Calculated properties

We ran r2SCAN+rVV10 on a free-standing Hf0.5Zr0.5O2 slab (parent phase: polar orthorhombic Pca21, orientation: (111), cation layers: 5) (clean slab, biaxial strain of -1.5%, polar axis along c, alternating Hf/Zr layers) (remark: not checked against measurements; includes the effect of the field from its faces' net charge) and found that its half the slab's total excess 2D stress along the 7.04 Å lattice vector (tensile positive) is 3.25 N/m, its surface excess stress per side of the slab, at right angles to the 7.04 Å cell axis (negative if compressive) is 4.17 N/m and its excess shear stress per face along the 7.04 Å cell edge (absolute value) is 0.43 N/m.